First-principles data

DFT-LDA run on MoWRh6Al4 in I4/mmm finished: computed band gap = 0.00 eV
HISS run on Ti2MnTe6 in C2/m finished: computed band gap = 0.00 eV
HSE06+D3 run on Ga2TeS in P2/m finished: computed band gap = 1.35 eV
HSE06 hybrid DFT run on (11-20) TlCoBiCl6 surface in P312, d_slab = 13.4 Å finished: computed band gap = 4.00 eV
r2SCAN meta-GGA run on (11-20) Pt2Zn4AlSi surface in P-6m2, d_slab = 6.3 Å finished: computed band gap = 0.00 eV
HSE06 hybrid DFT run on (001) Pb5Sn2S7 surface in P-1, d_slab = 9.2 Å finished: computed band gap = 1.18 eV
HISS run on Sc2Rh4Zn2B in I4/mmm finished: computed band gap = 0.00 eV
HSE06 hybrid DFT run on CdZnO2 in Cmc21 finished: computed band gap = 1.34 eV
HSE06 hybrid DFT run on K2Na3LiNi2O4 in C222 (remark: doubtful) finished: computed band gap = 2.92 eV
HSE06 hybrid DFT run on (10-10) Au7In6Sb2 surface in P-3m1, d_slab = 7.9 Å finished: computed band gap = 0.00 eV
HSE06+D3(BJ) run on NbW2MoS8 in Pm, atomically thin sheet, N = 2 layers finished: computed band gap = 0.00 eV
HSE06 hybrid DFT run on Sc6NiZn5 in Cmmm finished: computed band gap = 0.00 eV
DFT (PBEsol) run on CsAgBiCl6 in C2 finished: computed band gap = 0.00 eV
HSE06 hybrid DFT run on L12 Fe3Ga in Pm-3m finished: computed band gap = 0.00 eV
MS-PBEl run on Rb2AgAuH6 in I4/mmm finished: computed band gap = 2.55 eV
DFT (PBEsol) run on MgZn2Al3Sb3Te3 in Cm finished: computed band gap = 1.38 eV
r²SCAN+SOC run on ZrTaRu in I4mm finished: computed band gap = 0.00 eV
MS0 run on (10-10) MgCuSb surface in P6_3mc, d_slab = 7.5 Å finished: computed band gap = 0.00 eV
r2SCAN meta-GGA run on DyCuSb2 in P4/nmm finished: computed band gap = 0.00 eV
WC run on (11-20) LuLaO2 surface in R-3m, d_slab = 8.4 Å finished: computed band gap = 0.00 eV
rVV10 run on (110) Sc2NbZn surface in P4/mmm, d_slab = 8.7 Å finished: computed band gap = 0.00 eV
HSE06 hybrid DFT run on YZn3 in Pnma finished: computed band gap = 0.00 eV
HSE06 hybrid DFT run on (100) CuSn2GaO4 surface in C2/m, d_slab = 11.3 Å finished: computed band gap = 2.06 eV
v2-sregTM run on Sr2Pd2Bi3 in C2/m finished: computed band gap = 0.00 eV
r²SCAN+rVV10 run on (110) potassium hexafluoronickelate surface in Fm-3m, d_slab = 11.4 Å finished: computed band gap = 2.19 eV
HSE06 hybrid DFT run on (010) TaNb2W2Mo surface in Amm2, d_slab = 6.8 Å finished: computed band gap = 0.00 eV
HSE06 hybrid DFT run on (10-10) Ru4Pt surface in P6_3/mmc, d_slab = 9.4 Å finished: computed band gap = 0.00 eV
HSEsol run on MgZrTiO5 in C2/m, (001) surface, 10.2 Å film finished: computed band gap = 3.52 eV
HSE06 hybrid DFT run on Ti3FeN in Cmcm finished: computed band gap = 0.00 eV
HSE06 hybrid DFT run on (010) CaNi2P4 surface in Fddd, d_slab = 9.2 Å finished: computed band gap = 0.00 eV
HSE06 hybrid DFT run on BaVSn2F8 in P-1, (110) surface, 10.4 Å film (remark: doubtful: the run may have ended in a false, metastable or unconverged electronic or spin state) finished: computed band gap = 0.00 eV
r²SCAN-L run on SnPbCd8Se2Te8 in Cmmm finished: computed band gap = 0.00 eV